Simulation summary

Calculations on the point defect Mn(Nb) in layered LiNbO2 (1 in 8) with TM yield a net spin magnetic moment per cell of 2 μ_B and a max. atomic spin moment ms of 3.229 μ_B.
Calculations on the point defect Ag(Zn) (site 2 of 3) in Zn2SiO4-V (No. 74) (1 in 8) with BEEF-vdW yield a net spin magnetic moment per cell of 0.999 μ_B and a max. atomic spin moment ms of 0.428 μ_B.
With PBEsol, we obtain for the point defect Sb(Mo) in CsMo3S3 (No. 176) (1 in 12) a net spin magnetic moment per cell of 0.999 μ_B and a max. atomic spin moment ms of 0.185 μ_B.
With PBEsol, we obtain for As substituting for Te (site 6 of 6) in Cd3HgZn2Te6 (P3m1) (4.17% As) (remark: doubtful: the moment doesn't fit the electron count, so bands are partly filled on this k-mesh) a net spin magnetic moment per cell of 0.531 μ_B and a max. atomic spin moment ms of 0.064 μ_B.